Computed values

r²SCAN predicts that amorphous Ni50Zr50 with one Zr atom replaced by Re (arithmetic mean over sites) (remark: not checked against measurements; a learned potential made the glass; some hops differ from the host atom's; only 1 site gave a value; sites were chosen for an easy hop of the host's atom) has a binding energy to a neighbouring Zr vacancy (positive if they attract) of -0.12 eV.
r²SCAN predicts that amorphous Ni50Zr50 with one Zr atom replaced by Pd (arithmetic mean over sites) (remark: not checked against measurements; a learned potential made the glass; only 1 site gave a value; sites were chosen for an easy hop of the host's atom) has a binding energy to a neighbouring Zr vacancy (positive if they attract) of -0.28 eV and a barrier to hop into a neighbouring Zr vacancy of 0.45 eV.